{"formula": "bcc Mo Σ5 (210)[001] symmetrical tilt grain boundary with Mn impurity", "case": "substituting on the most compressed Mo site, one solute atom per 0.89 nm²", "xc": "r²SCAN", "remark": "this method missed its lab check", "dopant or impurity segregation energy, bulk Mo substitutional site as zero (negative if trapped) [eV]": -0.26}